Q: What does r2SCAN+rVV10 give for Bi4O7 [P-1]?
A: The theoretical density is 9.32 g cm⁻³, the decomposition energy ΔEd (compound minus competing phases) is -9 meV atom⁻¹ and the E_coh is 4.00 eV per atom.

Q: What does r2SCAN+rVV10 give for the (1 0 2) face of TbBiO₂Cl₂ [P4mm, tetragonal]?
A: The E_surf is 0.8 J m⁻².

Task: estimate the r2SCAN result for YScSe₃ [Cmcm, orthorhombic].
Answer: net spin moment 0.0 μB/atom

Task: estimate the r2SCAN result for KSi2N3 [Cmc21].
Answer: heat of formation -1.1 eV per atom

Q: What does the study of a defect (r2SCAN+rVV10, against HSE06's band edges) give for a lead-for-tellurium substitution (Pb_Te) in GeAs₄Te₇ [P3̄m1, trigonal]?
A: The mid-gap defect formation energy in the most favourable chemical-potential limit is 0.92 eV.

Q: What does HSE06 give for BaV4O9 [P2/c] (remark: the magnetic order is undecided)?
A: The net spin moment is 0.0 μB/atom.

Task: estimate the r2SCAN result for RhHf₇(P₂O₇)₈ [P1, triclinic].
Answer: heat of formation -2.7 eV per atom

Q: What does r2SCAN give for KZn2F6 [P-31m]?
A: The theoretical density is 3.45 g cm⁻³, the decomposition energy ΔEd (compound minus competing phases) is 42 meV atom⁻¹, the E_coh is 3.42 eV per atom and the density of states at the Fermi energy is 0.45 per eV per atom.